Simulation summary

T-phase (P42/nmc) ZrO2 (112) film with 8 layers of metal ions and vacuum on both sides, indexed on a 3.6 × 3.6 × 5.2 Å cell, with 4 H2O taken up on each face per 37 Å² cell by r2SCAN+rVV10 (remark: not checked against measurements; the bare film is only metastable; it may have no barrier to the lower form; sensitive to the arrangement of H; only metastable) => change in ionisation energy from the bare film (from the bulk band edge, mean of both faces) -0.73 eV